Simulation summary

the gas-phase dissociative ionization e⁻ + CoCp(CO)(SMe2) → CoCp(SMe2)⁺ + CO + 2 e⁻
functional: ωB97M-V//ωB97X-D3(BJ)
remark: not checked against measurements; a ground state's spin is unsure
reaction threshold energy from thermochemistry at 0 K: 6.85 eV

gas-phase dissociative electron attachment e⁻ + Y(NHMe)3 → Y(NHMe)2 + NHMe⁻
functional: r²SCAN-D4//ωB97X-D3(BJ)
remark: not checked against measurements
reaction threshold energy from thermochemistry at 0 K: 3.31 eV

gas-phase dissociative ionization e⁻ + Zr(vinyl)4 → Zr(vinyl)3⁺ (rearranged) + C2H3 + 2 e⁻
functional: CCSD(T)//ωB97X-D3(BJ)
remark: not checked against measurements
reaction threshold energy from thermochemistry at 0 K: 9.14 eV

the gas-phase dissociative ionization e⁻ + Mn(MeCp)(CO) → Mn(CO)⁺ + MeCp + 2 e⁻
functional: CCSD(T)//ωB97X-D3(BJ)
remark: not checked against measurements; a large triples correction; spin-contaminated
reaction threshold energy from thermochemistry at 0 K: 9.86 eV

gas-phase ion-pair formation e⁻ + Rh(NMe2)2 → Rh(NMe2)⁻ + NMe2⁺ (rearranged) + e⁻
functional: B2GP-PLYP-D3(BJ)//ωB97X-D3(BJ)
remark: not checked against measurements
reaction threshold energy from thermochemistry at 0 K: 8.04 eV

the gas-phase dissociative electron attachment e⁻ + Cr(CO)5(SMe2) → Cr(CO)5⁻ + Me2S
functional: PBE0-D3(BJ)//ωB97X-D3(BJ)
remark: not checked against measurements
reaction threshold energy from thermochemistry at 0 K: -0.75 eV

gas-phase dissociative electron attachment e⁻ + Sc(SMe)3 → Sc(SMe)2⁻ (rearranged) + SMe
functional: B2GP-PLYP-D3(BJ)//ωB97X-D3(BJ)
remark: not checked against measurements
reaction threshold energy from thermochemistry at 0 K: 3.05 eV

gas-phase dissociative ionization e⁻ + HfCl2(NEtMe) → HfCl2⁺ + NEtMe + 2 e⁻
functional: CCSD(T)//ωB97X-D3(BJ)
remark: not checked against measurements
reaction threshold energy from thermochemistry at 0 K: 11.70 eV